First-principles data

Formula  Symmetry  System  Theory  Remark  Result
Ru  P6_3/mmc  S randomly substituted for Ru, 3.1 per 100 lattice sites  r2SCAN on PBEsol geometries  -  approximate percentage of the projected density of states at E_F on Ru atoms 99 %; approximate percentage of the projected density of states at E_F on S atoms 1 %
AlNi  Pm-3m  Cu randomly substituted for Ni, 6.1 per 100 lattice sites, or 12% of the Ni sites  r2SCAN on PBEsol geometries  -  approximate percentage of the projected density of states at E_F on Ni atoms 86 %; approximate percentage of the projected density of states at E_F on Al atoms 10 %; approximate percentage of the projected density of states at E_F on Cu atoms 4 %
amorphous Ta36Al54C10  -  melt-quenched  r2SCAN on PBEsol geometries  a learned potential made the glass  rough fraction of the site-projected N(E_F) on Ta sites 86 %; rough fraction of the site-projected N(E_F) on Al sites 11 %; rough fraction of the site-projected N(E_F) on C sites 3 %
Sc2Al with an amorphous structure  -  melt-quenched  r2SCAN on PBEsol geometries  a learned potential made the glass  rough fraction of the site-projected N(E_F) on Sc sites 96 %; rough fraction of the site-projected N(E_F) on Al sites 4 %